Computed values

rutile magnesium fluoride (P4<sub>2</sub>/mnm, No. 136) (+3% biaxial strain parallel to (110)) was studied in GW (G₀W₀@PBEsol), where its calculated E<sub>g</sub> equals 11.04 eV. Measurements on unstrained MgF2 (P42/mnm) find a band gap of 12.0 eV.
Within DFT-r2SCAN, Ca<sub>2</sub>RhAlO<sub>6</sub> (C2/m, No. 12) is found to have a DOS near E<sub>F</sub> (about ±0.2 eV) of 0.312 states/eV per atom, a degree of spin polarisation around E<sub>F</sub> of -92.62 % and a largest local magnetic moment (spin contribution) of 0.999 μ_B.
Within MACE-MPA-0 (machine-learned potential), PtIr3Al4 (Im-3m) is found to have a lowest zone-center optical phonon frequency (negative if imaginary) of 76.78 cm-1.
Within DFT-r2SCAN, Sc2Hf2CoIrCu2 (P-4m2) is found to have a DOS near E<sub>F</sub> (about ±0.2 eV) of 0.665 states/eV per atom.
BaSr<sub>3</sub>Ca<sub>4</sub>Bi<sub>4</sub>S<sub>2</sub> (Amm2, No. 38) was studied in SevenNet-l3i5 (machine-learned potential), where its E<sub>form</sub> equals -1.29 eV per atom.
Within DFT-PBEsol, MnRhCoGe (F-43m) is found to have a DOS near E<sub>F</sub> (about ±0.2 eV) of 0.278 states/eV per atom, a mean Fermi speed of 5.868 10⁵ m/s, a degree of spin polarisation around E<sub>F</sub> of 86.64 %, a Voigt–Reuss–Hill shear modulus of 79.90 GPa, a Hill-averaged Young's modulus of 213.7 GPa and an elastic constant C<sub>11</sub> of 285.2 GPa.
Within PET-OMAD-S (machine-learned potential), CsCN (Cc) (at 0.5 GPa) is found to have a bulk elastic modulus of 15 GPa.
TaPt<sub>2</sub>Pd (Pmmn, No. 59) ((001) biaxial strain, ε<sub>∥</sub> = +1.6%, ε<sub>⊥</sub> = 0) was studied in MS-B86bl, where its DOS near E<sub>F</sub> (about ±0.2 eV) equals 0.462 states/eV per atom.